Computed values

- hafnium silicon telluride (space group P4/nmm), uniaxial [110] strain of -3%: PBE+D3(BJ) density of states within about 0.2 eV of the Fermi level 0.206 states/eV per atom, energy relative to the unstrained cell 11.68 meV/atom, uniaxial stress, positive in tension -6.016 GPa
- HgPbTe2 (space group P-4m2): PBE density 6.449 g/cm³, mean distance to the nearest neighbour 2.968 Å, lattice constant a 4.882 Å, lattice constant c 7.163 Å, mean distance from the Pb site to its 4 nearest neighbours 3.161 Å
- LiNbO3-type magnesium metastannate: GW (G0W0 from PBE) calculated band gap 4.11 eV [measured: MgSnO3 (phase not stated): optical gap = 3.38 eV (film, direct allowed, spray-deposited from 1:1 Mg:Sn solution, annealed at 500 C, Tauc plot)]
- wurtzite aluminum monophosphide: GW (G0W0 from PBEsol) calculated smallest direct gap 3.284 eV [measured: AlP (phase not stated): smallest direct gap = 3.62 eV (77 K)]
- RuCoAl$_2$ (space group Fm$\bar{3}$m): PBE (remark: doubtful) density of states within about 0.2 eV of the Fermi level 0.509 states/eV per atom
- indium sesquitelluride (space group P6$_1$): PBEsol density 5.769 g/cm³, mean distance to the nearest neighbour 2.792 Å, lattice constant a 7.617 Å, lattice constant c 21.05 Å, mean distance from the Te site to its 3 nearest neighbours 2.888 Å [measured: In2Te3 (F-43m): density = 5.75 g/cm³]
- L12 PdCu3 (space group Pm-3m), -1.5% biaxial strain in the (001) plane: PBEsol calculated band gap 0.00 eV [measured: unstrained PdCu3 (Fm-3m): band gap = 0 eV (a metal, no gap)]
- PbGeSi (space group Imma): PET-OMat-S (machine-learned potential) shear modulus (Hill average) 16.26 GPa, Young's modulus (Hill average) 43.66 GPa
- HfZr$_2$TiS$_8$ (space group Pmm2): PBE largest spin moment on one atom 0.205 μB
- AlBP$_2$ (space group C2/m), under 8 GPa: PBEsol calculated band gap 0.00 eV
- In$_4$As$_3$P (space group P$\bar{4}$3m): PBE volume 28.8 Å³ per atom
- AlVRe$_2$ (space group F$\bar{4}$3m), uniaxial [001] strain of +3%: PBEsol volume 14.1 Å³ per atom